When an O atom (bonded to 1 In, 1 Ga and 1 Zn; 2.58 Å from the defect) at an O vacancy holding one H (charge -1; as H on metal; the missing O was bonded to 1 In, 1 Ga and 1 Zn; nearest metals In at 1.7 Å, Zn at 1.8 Å, Ga at 2.3 Å, In at 3.7 Å and In at 4.2 Å) in low-density amorphous InGaZnO4 (4.75 g/cm³) is calculated with HSE06 on r2SCAN geometries (remark: such values missed their lab check; a learned potential made the glass; metals trap two of the electrons, and in HSE06 such forms are almost never as stable as charge +1), the nuclear quadrupole coupling constant C_Q of ¹⁷O is 6.07 MHz.
We ran r2SCAN on an O atom (bonded to 1 Ga and 2 Zn; to 1 In, 1 Ga and 2 Zn without the defect; 3.12 Å from the defect) at an O vacancy holding one H (charge +1; as H on metal; the missing O was bonded to 4 Zn; nearest metals Zn at 2.1 Å, Zn at 2.3 Å, Zn at 2.4 Å, Zn at 2.6 Å and Zn at 3.3 Å) in amorphous In-Ga-Zn oxide (In:Ga:Zn = 1:1:4) (remark: such values missed their lab check; a learned potential made the glass; includes a lasting rearrangement of the glass) and found that its nuclear quadrupole coupling constant C_Q of ¹⁷O is 4.19 MHz and its electric-field-gradient (EFG) asymmetry η is 0.50.